dimerized Si0.5Ge0.5(100) (2×1) precovered with one H per dimer atom and loaded with an additional 4.9 HF per nm², recoil ejection of H from the surface, single trajectory, H bonded to 1 surface Ge atom and 0.91 Å lower than the highest atom, given 3.967 eV of kinetic energy along the outward normal, 1.22 nm² supercell, T = 0 K / r²SCAN molecular dynamics / potential energy change at 2 fs 0.61 eV / potential energy change at 4.31 fs 1.75 eV / potential energy change at 7.27 fs 2.66 eV / potential energy change at 11.77 fs 3.12 eV / potential energy change at 17.25 fs 3.33 eV
TiN(100) after 8.4 per nm² N-to-2 O replacements on the bare surface, recoil ejection of TiO from the surface, outward-normal kick to the whole TiO group incl. shared ligands, 1 Ti-N, 3 Ti-O and 2 O-Ti bonds to the surface, Ti 2.55 Å below the highest atom, 0.71 nm² cell, 0 K, one trajectory, 12.57 eV recoil / r²SCAN molecular dynamics / potential energy change at 99.55 fs 9.59 eV / potential energy change at 127.61 fs 9.72 eV / potential energy change at 155.68 fs 9.64 eV / potential energy change at 189.37 fs 10.05 eV
W(110) with 14.2 nm⁻² of F added to the clean surface, one impact of a neutral 25 eV Ar atom, perpendicular incidence, aimed 0.1 Å off the highest W atom, path 1.27 Å from F (1.6 Å above the top) and 1.48 Å from F (1.6 Å above the top), substrate at 0 K, depths from the host's highest atom, positive downward, negative above / r²SCAN molecular dynamics (remark: one trajectory, not a mean) / potential energy change at 55 fs 9.16 eV / potential energy change at 74 fs 13.48 eV / potential energy change at 92.6 fs 14.96 eV / potential energy change at 113.1 fs 14.00 eV / potential energy change at 154.3 fs 14.60 eV
rearranged configuration of F- and NH-bearing amorphous Si3N4, recoil ejection of Si from the surface, PKA: Si with 4 Si–N bonds to the surface, depth from topmost atom: 1.73 Å, E_PKA = 18.44 eV, direction: outward normal, cell: 1.16 nm², temperature: 0 K, one trajectory / r²SCAN molecular dynamics (remark: a learned potential made the glass) / potential energy change at 51.32 fs 13.54 eV / potential energy change at 67.82 fs 14.55 eV / potential energy change at 90.32 fs 15.20 eV
initially bare Mo(110), then modified (added Br: 7.2 per nm²), recoil ejection of MoBr2 from the surface, kick along the outward normal to the group MoBr2 as a whole with ligands that it shared with its neighbours, which has 10 Mo-Mo and 4 Br-Mo bonds to the surface and whose Mo lies 2.08 Å below the highest atom, 0.84 nm² cell at 0 K, one trajectory after a recoil of 9.642 eV / r²SCAN molecular dynamics / potential energy change at 21.74 fs 1.38 eV / potential energy change at 43.38 fs 2.99 eV / potential energy change at 67.98 fs 4.45 eV / potential energy change at 95.99 fs 5.85 eV / potential energy change at 130.53 fs 7.09 eV / potential energy change at 178.53 fs 8.02 eV
fluorinated monoclinic HfO2(-111) surface with 18.3 F atoms per nm², one impact of a neutral 75 eV Ar atom, incident along the normal, aimed at a point 0.1 Å from the middle of the widest gap between the top atoms, on a line that passes 1.73 Å from F 1.0 Å above the top and 1.85 Å from F 0.3 Å above the top, slab at 0 K, depths below the host's highest atom, negative above it / r²SCAN molecular dynamics (remark: one trajectory, not a mean) / potential energy change at 483.7 fs 21.03 eV
reconstructed a-Al2O3 surface with F, one impact of a neutral 50 eV Ar atom, 0° off-normal, 0 K slab, initial line of flight 0.41 Å from Al (z = 1.6 Å) and 1.94 Å from O (z = 0.8 Å), depth z positive into the slab from the outermost host atom / r²SCAN molecular dynamics (remark: one trajectory, not a mean; a learned potential made the glass) / potential energy change at 32.6 fs 21.21 eV / potential energy change at 50.4 fs 22.26 eV / potential energy change at 151 fs 24.02 eV / potential energy change at 210 fs 17.59 eV / potential energy change at 261.6 fs 15.98 eV / potential energy change at 314.4 fs 14.16 eV
initially bare cubic TaN(100), then modified (N replaced by 3 F: 1.3 per nm²), recoil ejection of F from the surface, 6.3 eV primary knock-on atom F in the topmost position, 1 F–Ta bond to the slab, directed along the normal toward vacuum, 0.77 nm² cell, 0 K, one simulation / r²SCAN molecular dynamics (remark: the fragment may still share charge with the slab where its flight was stopped) / potential energy change at 7.01 fs 1.37 eV / potential energy change at 15.27 fs 2.90 eV / potential energy change at 23.46 fs 3.78 eV / potential energy change at 34.96 fs 4.37 eV / potential energy change at 47.8 fs 4.65 eV